formula, system, functional, remark, result
monoclinic ZrO2(-111) hydroxylated to 4.5 bridged OH groups/nm², "S atom (in CH3O3S; bonded to 3 O and C) of the adsorbed product of the step OH* + MeSO3H → O3SMe* + H2O, coverage 0.75 per nm²", r2SCAN ΔSCF on r2SCAN+rVV10 geometries, "its lab check passed, but had no case like this; the product may have lower forms", "core-level S 2p3/2 binding energy (from the vacuum level of the adsorbate-free surface, calibrated to one measured line) 173.57 eV"
"O-covered Mo(110) (0.50 ML, threefold sites, 2×1)", "S atom (bonded to H and C, and to Mo of the surface; donating an H bond to O) of intact adsorbed MeSH, coverage 0.89 per nm²", RPBE ΔSCF on r2SCAN+rVV10 geometries, "its lab check passed, but had no case like this; at best metastable, as a reacted form is lower", "core-level S 2p3/2 binding energy (from the Fermi level, calibrated to one measured line) 163.79 eV"
uncovered (111) face of CoSi2 with a terminal silicon–cobalt–silicon trilayer, "S atom (bonded to C, and to Si of the surface) of intact adsorbed COS, coverage 0.91 per nm²", RPBE ΔSCF on r2SCAN+rVV10 geometries, "its lab check passed, but had no case like this; at best metastable, as a reacted form is lower", "core-level S 2p3/2 binding energy (from the Fermi level, calibrated to one measured line) 161.90 eV"
uncovered (110) face of tungsten, "S atom (bonded to H and C, and to 2 W of the surface) of intact adsorbed MeSH, coverage 0.88 per nm²", PBEsol ΔSCF on r2SCAN+rVV10 geometries, "its lab check passed, but had no case like this; at best metastable, as a reacted form is lower", "core-level S 2p3/2 binding energy (from the Fermi level, calibrated to one measured line) 164.19 eV"